First-principles data

At the r2SCAN+rVV10+SOC level, SnPbSi2Te6 [No. 149] (remark: doubtful: the cell and its end members may not have kept one structure) shows an energy of mixing from SnSiTe3 and PbSiTe3 in the P-31m structure of -12.83 meV/atom.